First-principles data

With r2SCAN+rVV10, we obtain for a Ti atom (in a molecule with no bond to the surface; bonded to 4 N) of intact adsorbed Ti(NMe2)4 on Si3N4(0001) (β phase, NH2: 6.0 nm⁻², NH: 6.0 nm⁻²) (coverage 0.67 per nm²) a distance from Ti to its nearest bonded N neighbour of 1.91 Å, a largest bond length d(Ti–N) of 1.93 Å and a perpendicular height above the outermost heavy atom of the adsorbate-free substrate of 3.6 Å.